Computed values

According to transition-state theory on optB88-vdW//r²SCAN+rVV10 (no better than guessing on published processes), the initial uptake of (2,4-dimethylpentadienyl)(ethylcyclopentadienyl)ruthenium after the inhibitor acetylacetone (enol) (100 Pa; a full layer wherever it stays) on bare Ru(0001) versus amorphous SiO2 with 4.1 OH per nm² (precursor at 10 Pa) (remark: r2SCAN+rVV10 missed its lab check on sticking probabilities; first steps on ideal surfaces, not a film's selectivity; one patch of a glass that a learned potential made; the slab has a lower form; this approach missed its lab check on selectivity; uptake on Ru(0001) may be too high; uptake on SiO2 is rough) has a log10 of the uptake rate on Ru(0001) over that on SiO2 (250 °C) of -4.5 and a log10 of the uptake rate on Ru(0001) over that on SiO2 (350 °C) of -4.7.